DFT results

Q: What does transition-state theory on optB88-vdW//r2SCAN+rVV10 (no better than guessing on published processes) give for the initial uptake of bis(diethylamino)silane after the inhibitor aniline (100 Pa; a full layer wherever it stays) on bare W(110) versus amorphous Si3N4 with 4.3 NH2 and 4.3 NH per nm² (precursor gas at 10 Pa) (remark: r2SCAN+rVV10 missed its lab check on sticking probabilities; first steps on ideal surfaces, not a film's selectivity; one patch of a glass that a learned potential made; the slab has a lower form; this approach missed its lab check on selectivity; uptake on W(110) may be too high)?
A: The log10 of the W(110)/Si3N4 uptake rate ratio at 150 °C is 11.4, the log10 of the W(110)/Si3N4 uptake rate ratio at 250 °C is 10.7 and the log10 of the W(110)/Si3N4 uptake rate ratio at 350 °C is 10.1.